{"formula": "ordered BiOI0.5Cl0.5", "sg": "P4mm", "xc": "r2SCAN+rVV10", "separation ΔE between the top valence band and the next lower band at the hole band edge [eV]": 0.76, "smallest vertical gap to the next band up among states near the conduction band edge [eV]": 0.69, "smallest separation ΔE_min to the next band for near-edge hole states [eV]": 0.52, "avg. intralayer hole eff. mass [m_e]": 0.52}